We ran HSE06@PBE on rock-salt CsCl (Fm-3m) (-1% uniaxial strain along [111]) and found that its calculated min. direct gap is 6.354 eV. In the lab, unstrained CsCl (Pm-3m) shows a band gap of 8.3 eV. When yttrium gallium aluminum nitride (YGaAlN3) (Imm2, #44) is calculated with PET-OMat-S (machine-learned potential), the min. optical phonon freq. at Γ (imag. as negative) is -228.3 cm⁻¹.